Calculated properties

Formula & Symmetry & Case & Functional & Result \\
\hline
Mn$_{2}$Zn$_{5}$Ga & Pbam & - & HSE06 hybrid DFT & computed band gap 0.0 eV \\
Hf$_{4}$Pt$_{4}$Zn$_{3}$Cd & P$\bar{1}$ & (010) biaxial strain, ε = +2.4% & MACE-MPA-0 (machine-learned potential) & volume 18 Å³ per atom \\